r2SCAN run on SrAl2PtPb (I4mm) (remark: without LO-TO splitting) finished: highest Γ-point phonon frequency = 299 cm⁻¹
PET-MAD-S 1.6 (machine-learned potential) run on In4NP2As (R3m), P = 6 GPa (remark: without LO-TO splitting) finished: highest Γ-point phonon frequency = 550 cm⁻¹
PBEsol run on ε-TaN (P-62m) (remark: without LO-TO splitting) finished: highest Γ-point phonon frequency = 704 cm⁻¹
SevenNet-l3i5 (machine-learned potential) run on Sc2O2Se (P-3m1) (remark: without LO-TO splitting) finished: highest Γ-point phonon frequency = 488 cm⁻¹
rVV10 run on ottemannite Sn2S3, (001) in-plane biaxial strain of -0.5% (remark: without LO-TO splitting) finished: highest Γ-point phonon frequency = 294 cm⁻¹
r2SCAN run on In3Ga4P7 (R3m) (remark: without LO-TO splitting) finished: highest Γ-point phonon frequency = 383 cm⁻¹
PET-OMat-S (machine-learned potential) run on TaNb3B4 (Cm) (remark: without LO-TO splitting) finished: highest Γ-point phonon frequency = 596 cm⁻¹
r2SCAN run on Hg2BC2 (I4/mmm) (remark: without LO-TO splitting) finished: highest Γ-point phonon frequency = 1441 cm⁻¹